Simulation summary

GaRhF6 (R-3) / r²SCAN / root-mean-square displacement of gallium along the c axis at 298 K: 0.066 Å / root mean square atomic displacement (Ga, ⊥ c, 298 K): 0.069 Å / root-mean-square displacement of rhodium along the c axis at 298 K: 0.061 Å / root mean square atomic displacement (Rh, ⊥ c, 298 K): 0.063 Å / root-mean-square displacement of fluorine along the c axis at 298 K: 0.098 Å / root mean square atomic displacement (F, ⊥ c, 298 K): 0.091 Å
AgScF4 (P2_1/c) / r²SCAN / root-mean-square displacement of silver atoms along a at 298 K: 0.280 Å / square root of the b-axis mean-square displacement of Ag at 298 K: 0.249 Å / root-mean-square displacement of silver along the c axis at 298 K: 0.202 Å / root-mean-square displacement of scandium atoms along a at 298 K: 0.121 Å / square root of the b-axis mean-square displacement of Sc at 298 K: 0.095 Å / root-mean-square displacement of scandium along the c axis at 298 K: 0.093 Å
Tb3SbO7 (Cmcm) / r²SCAN / root-mean-square displacement of terbium atoms along a at 298 K: 0.094 Å / square root of the b-axis mean-square displacement of Tb at 298 K: 0.066 Å / root-mean-square displacement of terbium along the c axis at 298 K: 0.063 Å / root-mean-square displacement of antimony atoms along a at 298 K: 0.053 Å / square root of the b-axis mean-square displacement of Sb at 298 K: 0.049 Å / root-mean-square displacement of antimony along the c axis at 298 K: 0.047 Å
beta-sodium manganese dioxide / r2SCAN+U / root-mean-square displacement of oxygen atoms along a at 298 K: 0.066 Å / square root of the b-axis mean-square displacement of O at 298 K: 0.096 Å / root-mean-square displacement of oxygen along the c axis at 298 K: 0.068 Å
Ba2TiS4 (Pnma) / r2SCAN+rVV10 / root-mean-square displacement of sulfur atoms along a at 298 K: 0.121 Å / square root of the b-axis mean-square displacement of S at 298 K: 0.146 Å / root-mean-square displacement of sulfur along the c axis at 298 K: 0.148 Å
Cu2NiSnO4 (P2/m) / r2SCAN+U / root-mean-square displacement of tin atoms along a at 298 K: 0.062 Å / square root of the b-axis mean-square displacement of Sn at 298 K: 0.058 Å / root-mean-square displacement of tin along the c axis at 298 K: 0.071 Å / root-mean-square displacement of oxygen atoms along a at 298 K: 0.078 Å / square root of the b-axis mean-square displacement of O at 298 K: 0.079 Å / root-mean-square displacement of oxygen along the c axis at 298 K: 0.070 Å
MnCrF4 (P2_1/c) / r2SCAN+U / root-mean-square displacement of manganese atoms along a at 298 K: 0.093 Å / square root of the b-axis mean-square displacement of Mn at 298 K: 0.100 Å / root-mean-square displacement of manganese along the c axis at 298 K: 0.099 Å / root-mean-square displacement of chromium atoms along a at 298 K: 0.090 Å / square root of the b-axis mean-square displacement of Cr at 298 K: 0.102 Å / root-mean-square displacement of chromium along the c axis at 298 K: 0.102 Å
CaMoO3 (Pnma) / r2SCAN+U / root-mean-square displacement of calcium atoms along a at 298 K: 0.077 Å / square root of the b-axis mean-square displacement of Ca at 298 K: 0.088 Å / root-mean-square displacement of calcium along the c axis at 298 K: 0.082 Å / root-mean-square displacement of molybdenum atoms along a at 298 K: 0.051 Å / square root of the b-axis mean-square displacement of Mo at 298 K: 0.055 Å / root-mean-square displacement of molybdenum along the c axis at 298 K: 0.054 Å
Al11O15N (P1) / r²SCAN / root-mean-square displacement of aluminum atoms along a at 298 K: 0.057 Å / square root of the b-axis mean-square displacement of Al at 298 K: 0.055 Å / root-mean-square displacement of aluminum along the c axis at 298 K: 0.056 Å / root-mean-square displacement of oxygen atoms along a at 298 K: 0.061 Å / square root of the b-axis mean-square displacement of O at 298 K: 0.061 Å / root-mean-square displacement of oxygen along the c axis at 298 K: 0.061 Å
ZrTa(PO4)3 (R3c) / r²SCAN / root-mean-square displacement of zirconium along the c axis at 298 K: 0.072 Å / root mean square atomic displacement (Zr, ⊥ c, 298 K): 0.067 Å / root-mean-square displacement of tantalum along the c axis at 298 K: 0.066 Å / root mean square atomic displacement (Ta, ⊥ c, 298 K): 0.061 Å / root-mean-square displacement of phosphorus along the c axis at 298 K: 0.080 Å / root mean square atomic displacement (P, ⊥ c, 298 K): 0.072 Å
Ca2GaAlO5 (Ima2) / r²SCAN / root-mean-square displacement of calcium atoms along a at 298 K: 0.067 Å / square root of the b-axis mean-square displacement of Ca at 298 K: 0.077 Å / root-mean-square displacement of calcium along the c axis at 298 K: 0.084 Å / root-mean-square displacement of gallium atoms along a at 298 K: 0.058 Å / square root of the b-axis mean-square displacement of Ga at 298 K: 0.069 Å / root-mean-square displacement of gallium along the c axis at 298 K: 0.070 Å
Ba2InO3F (P4/nmm) / r²SCAN / root-mean-square displacement of barium along the c axis at 298 K: 0.081 Å / root mean square atomic displacement (Ba, ⊥ c, 298 K): 0.097 Å / root-mean-square displacement of indium along the c axis at 298 K: 0.087 Å / root mean square atomic displacement (In, ⊥ c, 298 K): 0.067 Å / root-mean-square displacement of oxygen along the c axis at 298 K: 0.123 Å / root mean square atomic displacement (O, ⊥ c, 298 K): 0.111 Å
NdBi2O4Cl (P4/mmm) / r²SCAN / root-mean-square displacement of neodymium along the c axis at 298 K: 0.092 Å / root mean square atomic displacement (Nd, ⊥ c, 298 K): 0.070 Å / root-mean-square displacement of bismuth along the c axis at 298 K: 0.080 Å / root mean square atomic displacement (Bi, ⊥ c, 298 K): 0.079 Å / root-mean-square displacement of oxygen along the c axis at 298 K: 0.098 Å / root mean square atomic displacement (O, ⊥ c, 298 K): 0.081 Å
ScSe3 (Cmcm) / r2SCAN+rVV10 / root-mean-square displacement of scandium atoms along a at 298 K: 0.087 Å / square root of the b-axis mean-square displacement of Sc at 298 K: 0.093 Å / root-mean-square displacement of scandium along the c axis at 298 K: 0.087 Å / root-mean-square displacement of selenium atoms along a at 298 K: 0.091 Å / square root of the b-axis mean-square displacement of Se at 298 K: 0.096 Å / root-mean-square displacement of selenium along the c axis at 298 K: 0.091 Å
Gd2TeS2 (P-3m1) / r2SCAN+rVV10 / root-mean-square displacement of gadolinium along the c axis at 298 K: 0.094 Å / root mean square atomic displacement (Gd, ⊥ c, 298 K): 0.093 Å / root-mean-square displacement of tellurium along the c axis at 298 K: 0.086 Å / root mean square atomic displacement (Te, ⊥ c, 298 K): 0.099 Å / root-mean-square displacement of sulfur along the c axis at 298 K: 0.093 Å / root mean square atomic displacement (S, ⊥ c, 298 K): 0.094 Å
ScNbIr2Bi2 (Pmn21) / r²SCAN / root-mean-square displacement of scandium atoms along a at 298 K: 0.071 Å / square root of the b-axis mean-square displacement of Sc at 298 K: 0.076 Å / root-mean-square displacement of scandium along the c axis at 298 K: 0.074 Å / root-mean-square displacement of niobium atoms along a at 298 K: 0.064 Å / square root of the b-axis mean-square displacement of Nb at 298 K: 0.062 Å / root-mean-square displacement of niobium along the c axis at 298 K: 0.061 Å